First-principles data

formula; system; functional; remark; s-channel spin population in the atom's projector augmented-wave sphere [electrons]; spin-up minus spin-down p occupancy of the atom's PAW sphere [electrons]; net spin of d character in the atom's projector augmented-wave sphere [electrons]
InGaZnO₄ in a low-density amorphous state at 5.53 g/cm³; "Zn atom (neighbours O at 1.89 and 1.92 Å; nearest metal Zn at 2.45 Å; 2.24 Å from the defect) with the most spin in its sphere at an O vacancy holding one H (charge 0; as H on metal; the missing O was bonded to 1 In and 2 Zn; nearest metals Zn at 1.5 Å, Zn at 2.2 Å, In at 2.3 Å, Ga at 3.0 Å and Zn at 3.4 Å)"; HSE06 on r2SCAN geometries; "a learned potential made the glass; it may ionize in a larger cell; this form is never the stable one in HSE06"; 0.103; 0.064; 0.003